Calculated properties

Q: What does PBE-D4 give for Cu on Ga in CHA-type silica with 4 Ge?
A: The magnitude of the CO adsorption energy is 125 kJ mol⁻¹, the magnitude of the N2 adsorption energy is 49.1 kJ mol⁻¹, the magnitude of the CO2 adsorption energy is 37.1 kJ mol⁻¹ and the largest free sphere diameter is 3.0 Å.